r²SCAN predicts that the (110) facet of (SF3)(BF4) in I-42m, No. 121 has a surface formation energy of 0.03 J m-2.
r2SCAN+rVV10 predicts that MgCd2As2 in I41/acd, No. 142 has a ΔE_f of -0.36 eV atom⁻¹.
r2SCAN+U gives TlCuO in I4/m, No. 87 a shear modulus of 9 GPa and a Young's modulus of elasticity of 23 GPa.
HSE06 gives Na2Gd3VW4O20 in I-4 a calculated band gap E_g of 4.87 eV.
r²SCAN gives RbAuZn2 in R3m, No. 160 a calculated density of 6.19 g/cm³, a signed distance to the hull of all other phases (positive above) of -22 meV atom⁻¹, a cohesive energy (E_coh) of 2.00 eV atom⁻¹ and a DOS at the Fermi level of 0.33 per eV per atom.
vdW-DF-cx predicts that HfTeSe2 in P21/m has a calculated density of 7.89 g/cm³, a signed distance to the hull of all other phases (positive above) of 72 meV atom⁻¹ and a DOS at the Fermi level of 0.18 per eV per atom.
r²SCAN predicts that Be4Sb2SiTe3 in I-4m2, No. 119 has a ΔE_f of -0.26 eV atom⁻¹.
r²SCAN predicts that the (10-3) surface of RuP4 in C2/c has a surface formation energy of 1.32 J m-2.
the Bethe-Salpeter equation (on r2SCAN's bands) gives C12H11BNF3 in P1, No. 1 a Bethe-Salpeter binding energy E_b of the first singlet exciton of 1.324 eV, an energy offset ΔE of the lowest optically bright exciton from the lowest singlet state of 0.000 meV, an offset above S_1 of the lowest singlet exciton that is not optically dark of 0.000 meV, a total oscillator strength of the first bright excitonic transition of 0.77 per nm³, a polarization-maximized oscillator strength of the lowest bright excitonic transition of 2.3 per nm³ and an exciton singlet–triplet splitting of 1644.6 meV.
r²SCAN gives Ca3NdO4 in Pm-3m a B_0 of 126 GPa.
r²SCAN gives spinel Cd2SiO4 a magnetic moment of 0.00 Bohr magnetons per atom.
r²SCAN predicts that CaOs4B4 in P42/n, No. 86 has a ΔE_f of -0.32 eV atom⁻¹.
r²SCAN gives CdAlSiAs3 in P21 a magnetic moment of 0.00 Bohr magnetons per atom.
r²SCAN gives Cu9Zn5 in R-3m, No. 166 a B_0 of 139 GPa.
DD-r2SCANH with spin-orbit coupling gives Ra4Ba2Hf5TiO18 in P-3m1, No. 164 an offset of the lowest direct gap above the band gap computed with DD-r²SCANH of 0.00 eV.
r²SCAN gives B2SbP in I-42d, No. 122 a ΔE_f of -0.02 eV atom⁻¹.
r²SCAN gives Gd5Sc3O12 in P1 a ΔE_f of -3.76 eV atom⁻¹.
r²SCAN gives Sr2AlWO6 in Fm-3m a volume of 11.6 A^3/atom.
r²SCAN predicts that the (0001) surface of GdTa3O6 in P6322 has a surface formation energy of 1.56 J m-2.
r²SCAN gives Pb4Hf3TiO12 in Pc, No. 7 a shear modulus of 58 GPa and a Young's modulus of elasticity of 146 GPa.
r2SCAN+U predicts that SmCuO2 in R-3m (remark: 4f moments left out) has a magnetic moment of 0.00 Bohr magnetons per atom.
r2SCAN+U gives Mn3NF3 in Pm-3m a calculated density of 4.53 g/cm³ and a signed distance to the hull of all other phases (positive above) of 63 meV atom⁻¹.
r²SCAN predicts that K2AsP in P212121, No. 19 (temperature: 300) has a highest principal lattice thermal conductivity (LTC) at 300 K from an r2SCAN phonon BTE calculation of 1.31 W/m-K, an isotope-pure κ_ph at T = 300 K, averaged over directions (BTE, r2SCAN) of 0.96 W/m-K, a proportion of heat-carrying phonon scattering due to four-phonon interactions in an r2SCAN BTE calculation at 300 K of 10.5 %, a phonon mean free path at 50% cumulative lattice thermal conductivity at 300 K (BTE, r2SCAN) of 11.0 nm, a lattice contribution to the thermal conductivity along a at 300 K (Boltzmann transport, r2SCAN functional) of 0.75 W/m-K and a component of the lattice thermal conductivity tensor along b at 300 K (DFT-r2SCAN, BTE) of 1.31 W/m-K.
r²SCAN predicts that HfZr2N4 in C2/m, No. 12 (temperature: 300) has a phonon thermal conductivity along the c axis at 300 K from r2SCAN Boltzmann transport calculations of 6.02 W/m-K.
r²SCAN gives TiV2W in Fm-3m, No. 225 a calculated band gap E_g of 0.00 eV.
phonons alone in r2SCAN, at 300 K predicts that CoNi2Si6 in Immm, No. 71 (spin-orbit: if heavy) has a r2SCAN electron-phonon resistivity at 300 K, SOC-corrected where applicable of 5.90 micro-ohm cm and a conduction-electron mean free path at 300 K calculated with r2SCAN plus any correction for spin-orbit interaction of 33.1 nm.
r²SCAN gives Sr3In4Ga2As6 in C2/c, No. 15 a ΔE_f of -0.79 eV atom⁻¹.
r²SCAN gives PdS2 in Pnnm, No. 58 a magnetic moment of 0.00 Bohr magnetons per atom.
r²SCAN gives PtSi2P2 in C2/c, No. 15 a shear modulus of 84 GPa and a Young's modulus of elasticity of 209 GPa.
Meep, on r2SCAN gives tetragonal PdO in P42/mmc, No. 131 an extinction ratio of the wire-grid polariser at a wavelength of 193 nm of 31.8 dB and a transmission of the wire grid at 193 nm of 27 %.
r²SCAN predicts that Nb2Mo2C3 in C2/c, No. 15 has a magnetic moment of 0.00 Bohr magnetons per atom.
r2SCAN+rVV10 gives TlMg2SbO6 in P-1 a calculated density of 6.43 g/cm³, a signed distance to the hull of all other phases (positive above) of 34 meV atom⁻¹ and a cohesive energy (E_coh) of 4.59 eV atom⁻¹.